Computed values

NaAgGa2Se4 (#82) | MACE-MPA-0 (machine-learned potential) (remark: doubtful: the cell and its end members may not have kept one structure) | ΔE_mix vs. I-42d AgGaSe2 and I-42d NaGaSe2 10.61 meV atom⁻¹